DFT results

r2SCAN molecular dynamics predicts that one impact of a neutral 25 eV Ar atom on Si(100)-(2×1), with one H on each dimer atom, after adding 5.1 HF per nm² (normal-incidence trajectory, lateral offset 1.55 Å from F (0.4 Å above top) and 1.44 Å from Si (0.5 Å below top), T = 0 K) (remark: one trajectory, not a mean) has a highest recoil energy among the slab's fluorine atoms of 2.97 eV. r2SCAN molecular dynamics gives one impact of a neutral 25 eV Ne atom on fluorinated (-111)-oriented surface of monoclinic-phase HfO2 with fluorine at 18.3 atoms per square nanometre (normal incidence, aim point 0.1 Å from the highest-lying Hf, line–atom distances 0.54 Å (F, 1.8 Å above top) and 0.10 Å (Hf, at top), 0 K slab) (remark: one trajectory, not a mean) a highest recoil energy among the slab's fluorine atoms of 14.50 eV.